Calculated properties

We ran r2SCAN + dilute-defect thermodynamics on CaSi (Cmcm) (0.2 at.% Ca-rich) (remark: this method missed its lab check on diffusion in compounds; uses lower magnetic states in which it wasn't relaxed) and found that its Q_eff for Ca vacancy-mediated diffusion, ∥ b, 300 °C (E_f + E_m) is 4.03 eV.